KB3S5 [C2, no. 5], gap: HSE06, wavelength: 589, thickness: 500 | an independent-particle absorption spectrum (r2SCAN, shifted to HSE06's gap) | computed blueshift of the optical absorption onset from the electronic band gap: 0.09 eV | 589 nm refractive index: 2.19 | optical birefringence at 589 nm: 0.501
LaWB4 [Pbam, no. 55] | DFT-r2SCAN | formation energy: -0.49 eV atom⁻¹